compound; case; theory; remark; result
fragmentation of adsorbed Ru(C2H4)Cl3 into RuCl3 and C2H4 adspecies on Al-terminated RuAl(100); -; RPBE//rev-vdW-DF2; the program warned about an electronic state; energy barrier for the surface reaction from the adsorbed initial state 1.34 eV
Ir(PF3)2(ads) → Ir(PF3)(ads) + PF3(ads) on Ir(111); -; RPBE//rev-vdW-DF2; the saddle has no imaginary mode on a rigid slab; energy barrier for the surface reaction from the adsorbed initial state 0.65 eV
reaction Al(EtCp)I* → AlI* + (EtCp)* on Al/Co-terminated CoAl(110); -; optB88-vdW//rev-vdW-DF2; the same calculation in rev-vdW-DF2 missed its lab check; energy barrier for the surface reaction from the adsorbed initial state 0.49 eV
the reaction Mo(PhMe)* → Mo* + PhMe* on Mo(110); -; r²SCAN+rVV10//rev-vdW-DF2; the same calculation in rev-vdW-DF2 missed its lab check; energy barrier for the surface reaction from the adsorbed initial state 0.48 eV
cyclo[C(CC)CCHCHCHCH]* + * → cyclo[C(CC)CCCHCHCH]* + H* over Ru(10-15); -; r²SCAN+rVV10//rev-vdW-DF2; the same calculation in rev-vdW-DF2 missed its lab check; energy barrier for the surface reaction from the adsorbed initial state 0.68 eV
Cl loss from cyclic CH(SiCl)CHCHCHCH* to cyclic CH(Si)CHCHCHCH* and adsorbed Cl on Si-terminated NbSi2(10-12); -; RPBE//rev-vdW-DF2; the barrier may be too low, as DFT didn't follow the whole path; energy barrier for the surface reaction from the adsorbed initial state 0.36 eV
bond scission of adsorbed CH3NH2 that gives CH3NH* and H* on rhodium (111); -; RPBE//rev-vdW-DF2; -; "energy barrier for the surface reaction from the adsorbed initial state 1.38 eV; ETS − E(gas-phase reactant) 0.79 eV"
reaction Al(N(CH3)2)(acac)* → Al(N(CH3)2)* + acac* on Al-terminated θ-CuAl2(001); acac: acetylacetonate; optB88-vdW//rev-vdW-DF2; "the same calculation in rev-vdW-DF2 missed its lab check; DFT didn't follow the whole path"; energy barrier for the surface reaction from the adsorbed initial state 0.97 eV